DFT results

Compound, Symmetry, Theory, Effective density of states for holes at room temperature [cm^-3], Separation of the two highest valence bands in the VBM spin channel [eV], E_VBM − E_VBM(opposite spin) [eV]
CoK₂O₆Pt₂, C2/m, r2SCAN+U, 5.7e+20, 0.00, 0.08
Co₂O₃Rb₂, Pnma, r2SCAN+U, 3.2e+20, 0.00, 0.05
Bi12FeO20, I222, r2SCAN+U, 3.1e+20, 0.01, 0.08
AmCaFeNaO₆, F4̄3m, r2SCAN+U, 6.1e+20, 0.02, 0.62